Crystal, Case, Method, Remark, d_N-F [angstrom], N–Si bond length to the surface [angstrom], N–Ge bond length to the surface [angstrom], Vertical position with respect to the top non-H surface atom prior to adsorption [angstrom]
(100)-oriented Si0.5Ge0.5 in the 2×1 dimer reconstruction with one chemisorbed Cl at every dimer atom, "N atom (in FN; bonded to F, and to Si and Ge of the surface) of reacted NF3 (split into FN (on Ge and Si), F (on Si) and F (on Ge)), coverage 0.82 per nm²", r²SCAN+rVV10, one random arrangement of the alloy; other products may be lower, 1.45, 1.73, 1.85, -1.6